Simulation summary

1. bare, unpassivated (110) RuAl, surface Ru atom (bonded to 6 Al and 4 Ru, and to 2 Cl of the adsorbate; 0.1 Å above the adsorbate-free surface's top heavy atom) beside reacted Si2Cl6 (split into Cl3Si2 (on Ru) and 3 × Cl (on Al and Ru)), θ = 1.00 nm⁻²: PBEsol ΔSCF on r²SCAN+rVV10 geometries (remark: its lab check passed, but had no case like this; other products may be lower) XPS chemical shift of Ru 3d5/2 from the substrate component 0.30 eV
2. low-cristobalite SiO2 (101) facet terminated by single silanols at 4.9/nm², Ru atom (in H3N2Ru; bonded to 2 N, and to 2 O of the surface) of the adsorbed product of the step O-Ru(C5H5)* + N2H4 → O-Ru(NHNH2)* + CpH (earlier: RuCp2 binds at O-H and loses Cp as CpH), θ = 0.61 nm⁻²: PBEsol ΔSCF on r²SCAN+rVV10 geometries (remark: not checked against measurements; the product may have lower forms; about the mean of a spin-split line; less sure for a transition metal in a compound) core-level Ru 3d5/2 binding-energy shift (relative to Ru bonded to 10 C in gaseous RuCp2) 0.85 eV
3. Ru(0001) with a quarter monolayer of atomic oxygen adsorbed at hcp hollows in a (2×2) arrangement, Ru atom (bonded to 4 O) of intact adsorbed RuO4, θ = 0.99 nm⁻²: RPBE ΔSCF on r²SCAN+rVV10 geometries (remark: not checked against measurements; partly dissociated, with a bond stretched by over 18%; at best metastable, as a reacted form is lower; less sure for a transition metal in a compound) Ru 3d5/2 binding energy shift relative to Ru bonded to 4 O in gas-phase RuO4, with the work function of the adsorbate-free surface added -8.68 eV
4. bare Pt(111) slab, Ru atom (in O3Ru; bonded to 3 O, and to Pt of the surface) of the adsorbed product of the step RuO4 → RuO3* + O*, θ = 0.94 nm⁻²: r²SCAN ΔSCF on r²SCAN+rVV10 geometries (remark: not checked against measurements; the program warned about the relaxation's electronic state; the product may have lower forms; less sure for a transition metal in a compound) Ru 3d5/2 binding energy shift relative to Ru bonded to 4 O in gas-phase RuO4, with the work function of the adsorbate-free surface added -7.60 eV, initial-state contribution to ΔCEBE(Ru 3d5/2) w.r.t. Ru bonded to 4 O in an isolated RuO4 molecule, with the work function φ of the adsorbate-free slab added -3.24 eV, relaxation contribution to the Ru 3d5/2 chemical shift relative to Ru bonded to 4 O in the free RuO4 molecule, after addition of the adsorbate-free substrate's work function -4.36 eV
5. TiN(111), with a full layer of O in the places of the next N, and H on one O in three, Ru atom (bonded to 4 O) of intact adsorbed RuO4, coverage 1.08 per nm²: RPBE ΔSCF on r²SCAN+rVV10 geometries (remark: not checked against measurements; an idealized termination; partly dissociated, with a bond stretched by over 18%; a bond of the surface opens; less sure for a transition metal in a compound) Ru 3d5/2 binding energy shift relative to Ru bonded to 4 O in gas-phase RuO4, with the work function of the adsorbate-free surface added -10.00 eV
6. Mo(110)-(2×1) with 0.5 ML of O in threefold hollow sites, Ru atom (bonded to 8 C) of intact adsorbed RuCpEt(CO)2, θ = 0.89 nm⁻²: RPBE ΔSCF on r²SCAN+rVV10 geometries (remark: not checked against measurements; less sure for a transition metal in a compound) core-level Ru 3d5/2 binding-energy shift (relative to Ru bonded to 8 C in gaseous RuCpEt(CO)2, after adding the adsorbate-free surface's work function) -1.62 eV
7. OH-terminated amorphous InGaZnO4 (6.9 OH nm⁻²), Ru atom (in a molecule with no bond to the surface; bonded to 10 C) of intact adsorbed Ru(EtCp)2, θ = 0.86 nm⁻²: r²SCAN ΔSCF on r²SCAN+rVV10 geometries (remark: not checked against measurements; one small patch, and a learned potential made the glass; the surface is metastable, as it has a lower form; less sure for a transition metal in a compound) core-level Ru 3d5/2 binding-energy shift (relative to Ru bonded to 10 C in gaseous Ru(EtCp)2) -0.30 eV, initial-state part of the Ru 3d5/2 shift (relative to Ru bonded to 10 C in gaseous Ru(EtCp)2) 0.54 eV, final-state (screening) part of the Ru 3d5/2 shift (relative to Ru bonded to 10 C in gaseous Ru(EtCp)2) -0.84 eV
8. NH2- and NH-covered beta-phase Si3N4(0001) (6.0 and 6.0 per nm², respectively), Ru atom (in C5H5Ru; bonded to 5 C, and to 2 N of the surface) of the adsorbed product of the step N-H* + RuCp2 → N-Ru(C5H5)* + CpH, θ = 0.67 nm⁻²: r²SCAN ΔSCF on r²SCAN+rVV10 geometries (remark: not checked against measurements; the product may have lower forms; less sure for a transition metal in a compound) core-level Ru 3d5/2 binding-energy shift (relative to Ru bonded to 10 C in gaseous RuCp2) -1.42 eV, initial-state part of the Ru 3d5/2 shift (relative to Ru bonded to 10 C in gaseous RuCp2) -0.46 eV, final-state (screening) part of the Ru 3d5/2 shift (relative to Ru bonded to 10 C in gaseous RuCp2) -0.96 eV